r2SCAN+rVV10 predicts that the reaction Hf-O + HBr → Hf-Br + H-O of one molecule with one Hf-O bond in non-crystalline HfO₂ (at one 1.92 Å bond picked for a low transition state, with the attacked Hf bonded to 7 O, and the leaving O to 2 Hf at an angle of 113° to the bond, before the molecule comes) (remark: a learned potential made the glass) has a Bader charge of the attacked Hf of 2.59 e and a Bader charge of the leaving O of -1.23 e.

r2SCAN+rVV10 gives the reaction Hf-O + H2O → Hf-OH + H-O of one molecule with one Hf-O bond in non-crystalline HfSiO₄ (at one 2.07 Å bond picked as typical, with the attacked Hf bonded to 6 O, and the leaving O to 3 Hf at angles of 98° and 138° to the bond, before the molecule comes) (remark: a learned potential made the glass) a Bader charge of the attacked Hf of 2.64 e and a Bader charge of the leaving O of -1.26 e.